{"formula": "InAl3P2As2", "sg": "Pmm2", "xc": "r2SCAN meta-GGA", "a [Å]": 4.005, "cell parameter along the b axis [Å]": 4.017, "unit-cell parameter c [Å]": 11.37, "theoretical density [g/cc]": 3.699, "⟨dNN⟩ [Å]": 2.427, "minimum distance from As to its nearest neighbors [Å]": 2.443}
{"formula": "Nb2AsP", "sg": "Imm2", "case": "-1.5% biaxial strain in the (001) plane", "xc": "GGA-PBEsol", "a [Å]": 3.304, "cell parameter along the b axis [Å]": 3.352, "unit-cell parameter c [Å]": 11.63, "theoretical density [g/cc]": 7.524, "⟨dNN⟩ [Å]": 2.527, "minimum distance from P to its nearest neighbors [Å]": 2.507}
{"formula": "HfZrTi4N6", "sg": "C2", "xc": "GGA-PBEsol", "a [Å]": 5.297, "cell parameter along the b axis [Å]": 9.189, "unit-cell parameter c [Å]": 5.299, "theoretical density [g/cc]": 7.442, "⟨dNN⟩ [Å]": 2.122, "conventional unit cell angle β [°]": 109.4}
{"formula": "H4CuO2Cl2", "sg": "C2/m", "xc": "r2SCAN meta-GGA", "remark": "not the ground state; doubtful", "a [Å]": 7.420, "cell parameter along the b axis [Å]": 8.257, "unit-cell parameter c [Å]": 3.733, "conventional unit cell angle β [°]": 105.3, "mean distance between the copper site and the 2 closest atoms [Å]": 1.927}
{"formula": "Ti2TaNbCo8", "sg": "R3m", "case": "at 2.5 GPa", "xc": "GGA-PBEsol", "a [Å]": 4.659, "unit-cell parameter c [Å]": 22.82, "theoretical density [g/cc]": 9.767, "⟨dNN⟩ [Å]": 2.433, "minimum distance from Co to its nearest neighbors [Å]": 2.309, "distance from cobalt to the furthest atom in its first coordination sphere [Å]": 2.806}
{"formula": "NbWS2Se2", "sg": "P-6m2", "case": "+1% biaxial strain in the (0001) plane", "xc": "PBE+D3(BJ)", "a [Å]": 3.323, "unit-cell parameter c [Å]": 12.23, "theoretical density [g/cc]": 7.079, "⟨dNN⟩ [Å]": 2.507, "minimum distance from Nb to its nearest neighbors [Å]": 2.471, "distance from niobium to the furthest atom in its first coordination sphere [Å]": 2.471}
{"formula": "Pb2SnZrO6", "sg": "P4/mmm", "case": "at 9 GPa", "xc": "GGA-PBEsol", "a [Å]": 4.057, "unit-cell parameter c [Å]": 8.038, "theoretical density [g/cc]": 9.042, "⟨dNN⟩ [Å]": 2.177, "mean distance between the zirconium site and the 6 closest atoms [Å]": 2.030}
{"formula": "KLaZr2O6", "sg": "I-42m", "xc": "GGA-PBEsol", "a [Å]": 5.711, "unit-cell parameter c [Å]": 8.391, "theoretical density [g/cc]": 5.540, "⟨dNN⟩ [Å]": 2.193}